Q: What does HSE06 give for KMgBiI6 (space group P312) (+0.5% biaxial strain in the (0001) plane)?
A: The average electron effective mass is 1.05 mₑ.

Task: estimate the rMS-RPBEl result for Sr₂Se₃ (space group P1̄) (remark: doubtful).
Answer: hole effective mass m_h* harmonically averaged over directions 0.893 mₑ